Simulation summary

At the r2SCAN+rVV10 level, a freestanding (101)-oriented HfO2 thin film 6 cation layers thick, cut from the ferroelectric orthorhombic Pca2_1 phase (c-axis polarization, per 36 Å² cell: 1 extra F⁻ on the positive side, 1 F in place of O on the negative side) (remark: not checked against measurements; the k-mesh can miss a band edge) shows an ionisation energy (polarization's positive face) of 7.11 eV, an ionisation energy (polarization's negative face) of 7.52 eV, an electron affinity (polarization's positive face) of 2.72 eV, an electron affinity (polarization's negative face) of 3.12 eV and a computed band gap (counting any surface states) of 4.4 eV.